Calculations on lithium gallium oxide (space group Cm) with r²SCAN yield an effective mass of electrons of 0.50 mₑ. Calculations on monocalcium gallate (space group Fd3̄m) with HSE06 with spin-orbit coupling where it matters yield an effective mass of electrons of 0.33 mₑ.